| formula | symmetry | method | volume per atom [Å³ per atom] |
|---|---|---|---|
| CoAl3 | Pnma | r2SCAN | 14.0 |
| tetragonal Pd2 Pt2 S3 Se1 | P-4m2 | r2SCAN+rVV10 | 19.2 |
| orthorhombic Ni1 Pu1 | Cmcm | r2SCAN | 19.6 |
| tetragonal Ga1 Rh1 Sr1 | P4/nmm | r2SCAN | 23.9 |